Calculated properties

ZnHgTi2O6 [R3, rhombohedral], -1.2% uniaxial strain along [0001] by DFT (PBEsol) => lowest q = 0 optical phonon frequency ν_opt (minus sign if imaginary) 84.98 cm⁻¹, average electronic part of the relative permittivity 6.556, orientationally averaged refractive index in the long-wavelength limit 2.560, double refraction (ne − no) -0.212
titanium(I) fluoride [R-3m, rhombohedral], -1% biaxial strain in the (0001) plane by r2SCAN+D3(BJ) => lowest q = 0 optical phonon frequency ν_opt (minus sign if imaginary) 135.6 cm⁻¹
BaMg2Au [Cmcm, orthorhombic] by MACE-MPA-0 (machine-learned potential) => lowest q = 0 optical phonon frequency ν_opt (minus sign if imaginary) 43.88 cm⁻¹
tin monocarbide [Imm2, orthorhombic], on the lattice of GeC by DFT (PBEsol) => lowest q = 0 optical phonon frequency ν_opt (minus sign if imaginary) -53.35 cm⁻¹